Calculated properties

We ran hybrid DFT (HSE06) on an added Si atom (bonded to 4 O at 1.59 to 1.67 Å; 3.4 Å into the amorphous InGaZnO4 from the interface) at Si on Ga's site with added H (charge +2; 2.6 Å into the amorphous InGaZnO4 from the interface) in a stack of bilayer of a-HfO₂ on top of a-InGaZnO₄ (remark: one small model of the interface; includes a wider rearrangement of the stack) and found that its IAO-derived net atomic charge q(Si) in the ground state is 1.72 e. When a Si atom (bonded to 3 O at 1.62 to 1.65 Å and 1 Si at 2.63 Å; 1.4 Å from the defect's centre; 3.3 Å into the amorphous SiO2 from the interface) at an O vacancy (charge 0; 3.0 Å into the amorphous SiO2 from the interface) in a stack of SiO2 on Si0.5Ge0.5(001) strained to Si is calculated with hybrid DFT (HSE06) (remark: one small model of the interface; the alloy is an ordered stand-in), the IAO-derived net atomic charge q(Si) in the ground state is 1.41 e. When a Si atom (bonded to 3 O at 1.54 to 1.57 Å; 2.4 Å from the defect's centre; 2.3 Å into the amorphous SiO2 from the interface at the Ga face (0001) of GaN) at an O vacancy (charge +2; 0.7 Å into the amorphous SiO2 from the interface at the Ga face (0001) of GaN) in a stack of SiO₂/GaN system (polar GaN orientations) is calculated with hybrid DFT (HSE06) (remark: one small model of the interface), the IAO-derived net atomic charge q(Si) in the ground state is 1.84 e. When a Si atom (bonded to 1 H at 1.47 Å and 3 O at 1.63 to 1.65 Å; 1.6 Å from the defect's centre; 2.6 Å into the amorphous SiO2 from the interface) at an O dangling bond (backed by one Si) (charge 0; spin moment 1 μB; 4.2 Å into the amorphous SiO2 from the interface) in a stack of SiO₂ on (111)-oriented Si is calculated with hybrid DFT (HSE06) (remark: one small model of the interface; atoms move off their sites; the defect has rebonded away from its first site), the IAO-derived net atomic charge q(Si) in the ground state is 1.58 e. We ran hybrid DFT (HSE06) on a Si atom (bonded to 4 N at 1.71 to 1.76 Å; 3.2 Å from the defect's centre; 4.7 Å into the amorphous Si3N4 from the interface) at an N vacancy (charge +1; 3.6 Å into the amorphous Si3N4 from the interface) in a stack of Si₃N₄ on (111)-oriented Si (remark: one small model of the interface; atoms move off their sites) and found that its IAO-derived net atomic charge q(Si) in the ground state is 1.48 e. When a Si atom (bonded to 1 F at 1.60 Å, 1 O at 1.65 Å, 1 Si at 2.31 Å and 1 Ge at 2.33 Å; bonded to the added F; 0.7 Å into the Si0.75Ge0.25 from the Si0.75Ge0.25/SiO2 interface at the channel's upper face) at a Si dangling bond (backed by one Ge, one O and one Si) with added F (charge 0; 0.2 Å into the Si0.75Ge0.25 from the Si0.75Ge0.25/SiO2 interface at the channel's upper face) in a stack of HfO₂/SiO₂ bilayer on (001)-oriented Si₀.₇₅Ge₀.₂₅ epitaxially strained to the Si lattice is calculated with hybrid DFT (HSE06) (remark: one small model of the interface; the alloy is an ordered stand-in), the IAO-derived net atomic charge q(Si) in the ground state is 1.13 e.